Computed values

Q: What does r2SCAN+rVV10 give for RuCp2 adsorbed on β-Si3N4(0001) with 6.0 Cl and 6.0 NH per nm² (non-dissociative adsorption, θ = 0.67 nm⁻²)?
A: The shortest nonbonded distance from adsorbate Ru to surface Cl is 3.88 Å.